compound & space group & case & functional & result \\
\hline
VPdCuP$_2$ & Pmn2$_1$ & - & r2SCAN+rVV10 & cell volume per atom 13.8 Å³/atom \\
Mg$_2$V$_5$O$_8$ & P4$_2$/mmc & - & r2SCAN+U & ΔH$_f$ -2.43 eV atom⁻¹ \\
Mg$_2$NiP$_2$ & Pnma & - & r2SCAN+rVV10 & cell volume per atom 15.5 Å³/atom \\
(100)-oriented Ca$_{15}$CrMn$_2$Bi$_6$N$_6$ surface & P4/mmm & - & r2SCAN+rVV10 & surface energy per unit area 0.96 J/m^2 \\
TiFe$_2$GaC$_2$ & P6$_3$/mmc & double counting: fixed, bands: r2scan, kelvin: 600 & r2SCAN+DMFT at 600 K with a fixed double counting, paramagnetic & paramagnetic DMFT band gap 0.0 eV; effective mass enhancement from dynamical mean-field theory 1.30; DMFT-calculated electronic heat capacity coefficient per f.u. 10.0 mJ/(mol K²); largest dynamically screened local magnetic moment along a single axis in the paramagnetic phase (DMFT) 0.20 μ_B; maximum instantaneous local moment along a single axis (DMFT) 1.68 μ_B \\
Pb$_2$Sb$_2$Te$_3$ & R-3m & - & HSE06 with spin-orbit coupling & SOC-induced band gap narrowing (HSE06) 0.00 eV; non-SOC HSE06 bandgap 0.00 eV \\
AgHf2O3(BO3) & Pc & - & r2SCAN & theoretical density 8.58 g/cc; ΔE vs. competing phases 147 meV/atom; E$_{coh}$ 6.69 eV atom⁻¹ \\
Mg$_2$FeO$_3$(OH)$_2$ & P6$_3$/mmc & - & r2SCAN+rVV10 & cell volume per atom 9.1 Å³/atom \\